splitting of CHOH* into co-products CH* and OH* on the (100) face of iridium was studied in rev-vdW-DF2, where its d(C–O) at the transition state for the bond being cleaved equals 1.78 Å, its modulus of the imaginary harmonic frequency of the transition structure on a rigid slab equals 370 cm⁻¹, its q_Bader(ads) at the TS equals -0.42 e and its ZPE correction to E_a,fwd equals -0.05 eV.